DFT results

Task: estimate the PBE+D3(BJ) result for monoclinic WMoTe<sub>4</sub> (space group Cm) (at 1 gigapascals).
Answer: mean atomic volume 24 Å^3/atom

Task: estimate the PET-OMat-S (machine-learned potential) result for rhombohedral Pt<sub>2</sub>Cu<sub>3</sub> (space group R-3m) ((11-20) biaxial strain, ε = +1%).
Answer: strain energy E<sub>s</sub> 2.612 meV/atom and half-trace of the in-plane stress tensor (compression negative) 3.034 GPa

Task: estimate the DFT-PBE result for monoclinic Sc<sub>3</sub>AlN<sub>4</sub> (space group Pm) (uniaxial strain ε = +1% along [100]).
Answer: longest Sc bond length in the first coordination shell 2.377 Å and mean strain normal to the load axis -0.279 %

Q: What does r2SCAN+rVV10 give for rutile-type ruthenia?
A: The N(E) within ~0.2 eV of E<sub>F</sub> is 0.487 states/eV per atom.

Q: What does HSE06@PBE give for trigonal Al<sub>2</sub>PAs (space group P3m1) (+1.5% biaxial strain parallel to (0001), zero out-of-plane strain)?
A: The calculated energy gap is 2.1 eV.

Q: What does DFT (r2SCAN) give for wurtzite aluminium arsenide?
A: The calculated smallest direct gap is 2.290 eV.
When AlAs (F-43m) is measured, the smallest direct gap is 3.01 eV (300 K).

Q: What does HSE03 give for orthorhombic PbGe<sub>2</sub>SiO<sub>8</sub> (space group Cmm2)?
A: The calculated smallest direct gap is 2.303 eV.

Q: What does PET-OMat-S (machine-learned potential) give for Au4GaPb (space group R3)?
A: The mean atomic volume is 21 Å^3/atom.